First-principles data

Calculations on the aqueous cleavage of the Si-N bond of Si(NH2)3-N(SiH3)2 (a cluster model of silicon nitride) by water (helped by H3PO4) (3 further explicit waters, etchant at 1 mol/L, associative path) with LC-ωPBE-D3(BJ)/SMD//B3LYP-D4 (remark: this method missed its lab check; the change with temperature is unreliable; probably overstates the barrier, as another protonated group would leave first; another of the molecules may react from a side branch more easily; ωB97M-V's Si-N barriers are far below those from measured etch rates) yield a log10 of the pseudo-first-order Eyring rate constant per bond in s⁻¹ at 80 °C and 1 mol/L etchant of 3.5 and a log10 of the pseudo-first-order Eyring rate constant per bond in s⁻¹ at 160 °C and 1 mol/L etchant of 5.2.

With r²SCAN, we obtain for an O atom (bonded to 1 In and 2 Ga; 3.46 Å from the defect) at an O vacancy (charge +2; the missing O was bonded to 1 In and 2 Ga; nearest metals Ga at 2.0 Å, Ga at 2.1 Å, In at 2.2 Å, Ga at 3.3 Å and Ga at 3.5 Å) in amorphous In-Ga oxide (In:Ga = 1:2) (remark: such values missed their lab check; a learned potential made the glass) a C_Q (e²qQ/h) of ¹⁷O of 4.64 MHz and an EFG asymmetry parameter η of 0.41.

With r²SCAN, we obtain for Li migration by the vacancy mechanism in IrAl (Pm-3m) (on Ir's site, paired with a vacancy of Ir) (remark: not checked against measurements; the ideal crystal is unstable in this method; may not be converged with the cell's size) a solute–vacancy binding energy (positive = attractive) of -0.16 eV.

With r²SCAN with half a core hole, we obtain for an O atom (neighbours Zn at 1.99 Å (which has 4 O), Zn at 2.01 Å (4 O), Zn at 2.05 Å (4 O), In at 2.17 Å (5 O); 2.59 Å from the defect) at an O vacancy (charge +2; the missing O was bonded to 1 In and 3 Zn; nearest metals Zn at 1.9 Å, Zn at 2.3 Å, In at 2.3 Å, Zn at 2.6 Å and Zn at 2.9 Å) in amorphous In-Zn-O with In:Zn = 1:2 (remark: such values missed their lab check; a learned potential made the glass) an O K-edge XAS onset shift vs. the same atom in the defect-free structure of 0.02 eV and a defect-induced shift of the same atom's O K-edge absorption centroid of -0.32 eV.